DFT results

* (11$\bar{2}$0)-oriented CoCu$_{3}$ surface (R$\bar{3}$m), d$_{slab}$ = 5.0 Å: MEAM (force field) surface formation energy 1.5 J/m^2
* PbSnO3 (Cmcm), (110) surface, 9.3 Å film: r2SCAN surface formation energy 0.9 J/m^2
* BiCuSeO (P4/nmm), (100) surface, 7.9 Å film: MACE-MPA-0+D3(BJ) (machine-learned potential) surface formation energy 0.8 J/m^2
* (010)-oriented Sc$_{3}$Al$_{2}$N$_{5}$ surface (Immm), d$_{slab}$ = 4.4 Å: PBE surface formation energy 1.0 J/m^2
* (11$\bar{2}$0)-oriented GaAlPSb surface (P3m1), d$_{slab}$ = 8.2 Å: PET-MAD-S 1.6 (machine-learned potential) surface formation energy 0.5 J/m^2
* (010)-oriented NiAuSn$_{8}$ surface (C222), d$_{slab}$ = 22.8 Å: r2SCAN (remark: doubtful: it includes the strain energy of another functional's geometry) surface formation energy 0.4 J/m^2
* (100)-oriented TiGeO$_{4}$ surface (Pmn2$_{1}$), d$_{slab}$ = 5.8 Å: MACE-MPA-0 (machine-learned potential) surface formation energy 0.8 J/m^2
* (11$\bar{2}$0)-oriented TiCrCN surface (R3m), d$_{slab}$ = 7.4 Å: MACE-MPA-0 (machine-learned potential) (remark: not the ground state) surface formation energy 2.3 J/m^2
* (11$\bar{2}$0)-oriented SrMg$_{2}$CO surface (P3m1), d$_{slab}$ = 5.6 Å: PBEsol surface formation energy 1.0 J/m^2
* (11$\bar{2}$0)-oriented CdZnTe$_{2}$ surface (P3m1), d$_{slab}$ = 6.6 Å: PBE+D4 (remark: doubtful: it includes the strain energy of another functional's geometry) surface formation energy 0.4 J/m^2
* (100)-oriented tetragonal LaOCl surface, d$_{slab}$ = 10.3 Å: PBE+D3(BJ) (remark: doubtful: it includes the strain energy of another functional's geometry) surface formation energy 0.9 J/m^2
* (101)-oriented LaRu$_{2}$Si$_{2}$ surface (I4/mmm), d$_{slab}$ = 7.8 Å: PBE surface formation energy 2.0 J/m^2
* (11$\bar{2}$0)-oriented TiMoC surface (P3m1), d$_{slab}$ = 6.0 Å: PET-OMat-S (machine-learned potential) surface formation energy 3.0 J/m^2
* Al5P2As2Sb (Imm2), (010) surface, 6.0 Å film: PET-OMat-S (machine-learned potential) surface formation energy 0.7 J/m^2
* α-Ga2O3 (R-3c), (0001) surface, 4.5 Å film: SCAN (remark: doubtful: it includes the strain energy of another functional's geometry) surface formation energy 1.4 J/m^2
* TaW3Ag (Cm), (010) surface, 9.1 Å film: r2SCAN (remark: doubtful: it includes the strain energy of another functional's geometry) surface formation energy 2.6 J/m^2